Relaxed structures from a DFT study of N on O's site next to Ta on Hf's site in HfO2 (Pca21); at a 4-fold site of O

They can include metastable forms, forms that only their symmetry keeps from distorting, and reference structures, such as a clean host or a free molecule. Many lattices were held, and may come from another functional. Learned potentials proposed many of the starting structures, and made any amorphous part.

A supercell with the defect (31 Hf, 1 N, 63 O and 1 Ta atoms), relaxed in r2SCAN:
96
Lattice="10.4922 0 0 0 5.0301 10.1176 5.2461 -10.0602 0" pbc="T T T"
Hf 10.67 -3.862 -0.001
Hf 2.79 -1.186 0.014
Hf 8.046 -1.153 0.009
O 4.094 -4.818 1.222
O 6.647 -5.206 1.289
O 11.914 -5.212 1.265
O 9.273 -4.83 1.264
O 1.411 -0.199 1.262
O 6.649 -0.188 1.265
O 4.034 0.185 1.267
O 9.273 0.207 1.266
O 5.943 -7.9 1.826
O 11.19 -7.889 1.813
O 8.56 -7.184 1.831
O 13.813 -7.166 1.833
O 5.939 -2.884 1.755
O 11.189 -2.865 1.825
O 3.322 -2.162 1.828
O 8.563 -2.146 1.834
Hf 5.085 -6.202 2.542
Hf 10.315 -6.199 2.531
Hf 12.942 -3.852 2.541
Hf 7.705 -3.848 2.535
Hf 5.084 -1.183 2.524
Hf 10.324 -1.165 2.532
Hf 2.457 1.176 2.532
Hf 7.697 1.181 2.528
O 6.47 -5.221 3.805
O 11.708 -5.222 3.796
O 3.841 -4.842 3.78
O 9.087 -4.83 3.798
O 1.223 -0.193 3.793
O 6.47 -0.191 3.783
O 3.849 0.192 3.793
O 9.092 0.203 3.793
O 12.418 -7.896 4.341
O 9.793 -7.189 4.349
O 7.159 -2.854 4.33
O 4.549 -2.169 4.34
O 9.795 -2.159 4.35
O 15.044 -7.188 4.364
O 12.417 -2.866 4.351
O 1.926 2.161 4.358
Hf 8.042 -6.201 5.065
Hf 13.286 -6.209 5.07
Hf 5.42 -3.858 5.071
Hf 10.663 -3.858 5.062
Hf 2.802 -1.17 5.065
Hf 8.044 -1.166 5.055
Hf 5.419 1.17 5.054
Hf 10.663 1.167 5.064
O 6.652 -5.225 6.329
O 11.893 -5.219 6.324
O 9.277 -4.838 6.329
O 14.517 -4.833 6.319
O 6.646 -0.198 6.306
O 11.891 -0.195 6.32
O 4.026 0.204 6.33
O 9.265 0.192 6.323
O 5.958 2.178 6.849
O 5.951 -2.87 6.885
O 11.188 -2.87 6.882
O 3.311 -2.158 6.879
O 8.565 -2.168 6.873
O 0.697 2.158 6.887
O 3.325 2.869 6.889
O 8.557 2.877 6.904
Hf 10.336 -6.207 7.578
Hf 15.556 -6.207 7.593
Hf 7.698 -3.864 7.601
Hf 12.946 -3.851 7.588
Hf 5.097 -1.152 7.606
Hf 10.318 -1.171 7.586
Hf 7.672 1.143 7.61
Hf 2.45 1.17 7.586
O 6.465 -5.233 8.856
O 11.707 -5.232 8.856
O 9.093 -4.891 8.861
O 14.335 -4.834 8.851
O 11.722 -0.205 8.851
N 6.423 -0.137 8.904
O 3.837 0.215 8.877
O 9.116 0.209 8.852
O 7.179 -2.883 9.42
O 12.411 -2.873 9.414
O 4.526 -2.184 9.406
O 9.779 -2.173 9.393
O 1.924 2.163 9.408
O 4.58 2.76 9.413
O 9.788 2.87 9.424
O 7.141 2.18 9.458
Hf 5.422 -3.859 10.113
Hf 10.658 -3.858 10.117
Hf 13.29 -1.18 10.116
Hf 8.024 -1.147 10.1
Ta 5.457 1.119 10.081

A supercell with the defect (31 Hf, 1 N, 63 O and 1 Ta atoms), relaxed in HSE06:
96
Lattice="10.4922 0 0 0 5.0301 10.1176 5.2461 -10.0602 0" pbc="T T T"
Hf 5.421 -8.884 0.003
Hf 10.659 -8.884 0.007
Hf 13.291 -6.213 0.006
Hf 10.67 -3.859 0.006
Hf 2.788 -1.19 0.024
Hf 8.044 -1.158 0.018
O 4.112 -4.828 1.221
O 6.66 -5.193 1.291
O 11.93 -5.199 1.269
O 9.286 -4.841 1.267
O 1.424 -0.187 1.266
O 6.663 -0.176 1.27
O 4.048 0.174 1.27
O 9.286 0.195 1.27
O 5.946 -2.874 1.742
O 5.952 -7.888 1.814
O 11.2 -7.877 1.801
O 8.569 -7.196 1.82
O 13.823 -7.176 1.82
O 11.197 -2.852 1.812
O 3.329 -2.171 1.819
O 8.571 -2.157 1.823
Hf 5.086 -6.204 2.548
Hf 10.314 -6.203 2.539
Hf 7.704 -3.844 2.543
Hf 5.084 -1.187 2.531
Hf 10.323 -1.168 2.541
Hf 2.457 1.181 2.541
Hf 7.697 1.186 2.537
Hf 12.939 -3.845 2.551
O 6.456 -5.21 3.809
O 11.693 -5.209 3.8
O 3.826 -4.854 3.781
O 9.072 -4.841 3.802
O 1.209 -0.181 3.797
O 6.457 -0.18 3.787
O 3.837 0.181 3.796
O 9.078 0.191 3.797
O 7.163 -7.888 4.346
O 12.408 -7.884 4.33
O 9.783 -7.201 4.338
O 12.406 -2.854 4.34
O 7.148 -2.842 4.317
O 4.54 -2.181 4.328
O 9.785 -2.171 4.338
O 15.035 -7.2 4.351
Hf 8.041 -6.205 5.073
Hf 13.287 -6.213 5.078
Hf 5.42 -3.853 5.079
Hf 10.661 -3.854 5.07
Hf 2.802 -1.173 5.073
Hf 8.044 -1.17 5.063
Hf 5.418 1.173 5.062
Hf 10.662 1.171 5.072
O 6.665 -5.213 6.333
O 11.906 -5.21 6.329
O 9.29 -4.85 6.333
O 14.53 -4.845 6.322
O 6.659 -0.187 6.311
O 11.905 -0.183 6.324
O 4.038 0.193 6.334
O 9.278 0.179 6.326
O 5.966 2.187 6.841
O 5.96 -2.858 6.873
O 11.197 -2.859 6.87
O 3.32 -2.172 6.865
O 8.575 -2.18 6.861
O 0.707 2.169 6.876
O 3.335 2.858 6.879
O 8.567 2.866 6.89
Hf 10.336 -6.211 7.587
Hf 15.555 -6.212 7.601
Hf 7.698 -3.861 7.609
Hf 12.947 -3.847 7.596
Hf 5.098 -1.154 7.615
Hf 10.319 -1.176 7.594
Hf 7.671 1.146 7.62
Hf 2.452 1.174 7.594
O 6.451 -5.22 8.86
O 11.694 -5.221 8.86
O 9.079 -4.905 8.865
O 14.321 -4.846 8.854
O 11.711 -0.194 8.855
N 6.414 -0.128 8.909
O 3.828 0.205 8.88
O 9.105 0.196 8.856
O 7.169 -2.871 9.408
O 12.402 -2.861 9.402
O 4.518 -2.194 9.393
O 9.769 -2.186 9.381
O 1.916 2.175 9.397
O 7.134 2.187 9.448
O 4.577 2.745 9.405
O 9.78 2.859 9.412
Hf 8.023 -1.149 10.106
Ta 5.458 1.119 10.085

A supercell with the defect (31 Hf, 1 N, 63 O and 1 Ta atoms), relaxed in PBEsol:
96
Lattice="10.4922 0 0 0 5.0301 10.1176 5.2461 -10.0602 0" pbc="T T T"
Hf 2.792 -1.186 0.012
Hf 8.047 -1.152 0.007
O 4.09 -4.815 1.228
O 6.642 -5.208 1.29
O 11.911 -5.215 1.27
O 9.27 -4.827 1.268
O 1.409 -0.201 1.267
O 6.647 -0.19 1.269
O 4.033 0.187 1.272
O 9.272 0.208 1.271
O 5.942 -7.902 1.825
O 11.19 -7.891 1.811
O 8.56 -7.182 1.83
O 13.813 -7.164 1.831
O 5.939 -2.886 1.75
O 11.189 -2.867 1.823
O 3.322 -2.161 1.827
O 8.563 -2.145 1.832
Hf 5.083 -6.201 2.539
Hf 10.313 -6.198 2.529
Hf 12.941 -3.853 2.539
Hf 7.703 -3.849 2.532
Hf 5.083 -1.183 2.522
Hf 10.323 -1.164 2.53
Hf 2.456 1.175 2.531
Hf 7.695 1.18 2.526
O 6.471 -5.223 3.808
O 11.71 -5.224 3.801
O 3.842 -4.84 3.786
O 9.088 -4.828 3.802
O 1.224 -0.195 3.798
O 6.472 -0.193 3.787
O 3.851 0.193 3.797
O 9.093 0.204 3.797
O 12.418 -7.898 4.339
O 9.792 -7.188 4.346
O 7.158 -2.856 4.327
O 12.417 -2.868 4.349
O 4.549 -2.168 4.338
O 9.795 -2.157 4.347
O 15.044 -7.187 4.362
O 1.926 2.158 4.356
Hf 8.043 -6.201 5.063
Hf 13.287 -6.208 5.069
Hf 5.421 -3.86 5.068
Hf 10.664 -3.859 5.059
Hf 2.803 -1.17 5.063
Hf 8.046 -1.165 5.052
Hf 5.42 1.169 5.051
Hf 10.664 1.166 5.062
O 6.65 -5.226 6.333
O 11.891 -5.221 6.329
O 9.275 -4.836 6.333
O 14.515 -4.832 6.324
O 6.644 -0.2 6.31
O 11.89 -0.196 6.324
O 4.025 0.205 6.335
O 9.263 0.194 6.327
O 5.958 2.176 6.847
O 5.951 -2.871 6.882
O 11.188 -2.871 6.879
O 3.312 -2.156 6.878
O 8.566 -2.167 6.87
O 0.698 2.157 6.885
O 3.326 2.871 6.887
O 8.557 2.878 6.903
Hf 10.335 -6.206 7.576
Hf 15.555 -6.207 7.591
Hf 7.697 -3.865 7.598
Hf 12.945 -3.851 7.586
Hf 5.098 -1.15 7.604
Hf 10.317 -1.17 7.584
Hf 7.669 1.14 7.608
Hf 2.449 1.17 7.584
O 6.467 -5.235 8.861
O 11.708 -5.233 8.86
O 9.095 -4.889 8.866
O 14.337 -4.831 8.855
O 11.725 -0.207 8.855
N 6.428 -0.142 8.906
O 3.842 0.22 8.883
O 9.118 0.211 8.856
O 7.179 -2.884 9.418
O 12.411 -2.875 9.413
O 4.527 -2.181 9.405
O 9.778 -2.171 9.39
O 1.924 2.161 9.407
O 4.579 2.763 9.411
O 9.788 2.872 9.423
O 7.138 2.178 9.455
Hf 5.424 -3.859 10.111
Hf 10.659 -3.859 10.114
Hf 13.293 -1.179 10.114
Hf 8.026 -1.146 10.096
Ta 5.458 1.119 10.078
Hf 10.672 1.167 10.115

A supercell with the defect (31 Hf, 1 N, 63 O and 1 Ta atoms), relaxed in RPBE:
96
Lattice="10.4922 0 0 0 5.0301 10.1176 5.2461 -10.0602 0" pbc="T T T"
Hf 2.794 -1.184 0.002
O 4.07 -4.799 1.22
O 6.625 -5.223 1.278
O 11.894 -5.23 1.258
O 9.253 -4.812 1.255
O 1.395 -0.216 1.255
O 6.631 -0.204 1.257
O 4.017 0.202 1.26
O 9.256 0.223 1.259
O 5.926 -7.921 1.846
O 11.173 -7.908 1.832
O 5.924 -2.901 1.772
O 11.173 -2.886 1.846
O 3.306 -2.144 1.846
O 8.542 -7.163 1.85
O 13.795 -7.146 1.852
O 8.546 -2.126 1.854
Hf 5.082 -6.201 2.532
Hf 10.313 -6.194 2.519
Hf 7.703 -3.851 2.522
Hf 12.944 -3.858 2.528
Hf 5.083 -1.18 2.513
Hf 10.324 -1.162 2.521
Hf 2.457 1.173 2.522
Hf 7.695 1.178 2.517
O 6.487 -5.238 3.795
O 11.727 -5.24 3.789
O 3.859 -4.825 3.777
O 9.105 -4.812 3.79
O 1.241 -0.21 3.787
O 6.487 -0.208 3.775
O 3.866 0.207 3.786
O 9.11 0.219 3.784
O 7.175 -2.875 4.349
O 9.809 -7.17 4.366
O 15.061 -7.168 4.384
O 12.436 -2.887 4.37
O 4.566 -2.15 4.359
O 9.813 -2.138 4.369
O 1.944 2.14 4.377
O 7.189 2.143 4.359
Hf 10.665 -3.861 5.05
Hf 8.046 -1.163 5.042
Hf 5.42 1.167 5.042
Hf 8.043 -6.198 5.053
Hf 13.286 -6.206 5.061
Hf 5.421 -3.863 5.06
Hf 2.804 -1.168 5.056
Hf 10.664 1.163 5.052
O 6.634 -5.242 6.321
O 11.876 -5.234 6.317
O 9.259 -4.821 6.321
O 14.499 -4.817 6.314
O 6.629 -0.216 6.298
O 11.875 -0.211 6.313
O 4.011 0.22 6.324
O 9.247 0.21 6.315
O 5.934 -2.89 6.903
O 11.171 -2.889 6.9
O 3.295 -2.136 6.902
O 8.549 -2.148 6.892
O 0.681 2.138 6.906
O 5.942 2.16 6.863
O 3.308 2.889 6.907
O 8.539 2.897 6.926
Hf 10.334 -6.204 7.567
Hf 15.555 -6.205 7.582
Hf 7.697 -3.867 7.589
Hf 12.945 -3.853 7.578
Hf 10.317 -1.168 7.575
Hf 5.1 -1.148 7.596
Hf 7.669 1.138 7.598
Hf 2.449 1.168 7.575
O 6.483 -5.251 8.849
O 11.723 -5.248 8.848
O 14.353 -4.816 8.844
O 11.74 -0.222 8.844
O 9.131 0.227 8.844
O 9.11 -4.873 8.855
N 6.441 -0.152 8.894
O 3.858 0.235 8.872
O 7.196 -2.901 9.438
O 12.428 -2.894 9.435
O 4.544 -2.163 9.429
O 9.795 -2.151 9.411
O 1.939 2.143 9.427
O 4.592 2.78 9.43
O 9.804 2.89 9.444
O 7.153 2.161 9.477
Hf 5.425 -3.863 10.103
Hf 10.658 -3.86 10.105
Hf 13.292 -1.177 10.106
Hf 8.024 -1.143 10.086
Ta 5.46 1.114 10.07
Hf 10.671 1.165 10.106
Hf 8.047 3.882 10.115
